* GaN(0001) with a 3/4 ratio of F to top-layer Ga, after replacement of 1.9 N per nm² with 3 F per N, 1.05 nm² surface cell: rev-vdW-DF2//r2SCAN+rVV10 (remark: the polar slab has an unscreened field) shift of the vacuum level from the unmodified surface (against the potential deep in the slab) -0.20 eV
* initially bare 4H-SiC(11-20) slab + 7.5 O nm⁻², 1.07 nm² surface cell: rev-vdW-DF2//r2SCAN+rVV10 (remark: a rebuilt layer, which a real surface needn't reach; r2SCAN+rVV10 missed its lab check on level shifts) shift of the vacuum level from the unmodified surface (against the potential deep in the slab) 0.47 eV
* fluorinated hexagonal La2O3(0001) with F in a reconstructed form, loaded with 0.8 HF molecules per nm², 1.20 nm² surface cell: r2SCAN+rVV10 (remark: a rebuilt layer, which a real surface needn't reach) shift of the vacuum level from the unmodified surface (against the potential deep in the slab) -0.25 eV
* β-Si3N4(10-10) with 4.5 NH2 and 4.5 NH per nm², after adsorbing 6.0 HF per nm², 1.32 nm² surface cell: rev-vdW-DF2//r2SCAN+rVV10 shift of the vacuum level from the unmodified surface (against the potential deep in the slab) -0.03 eV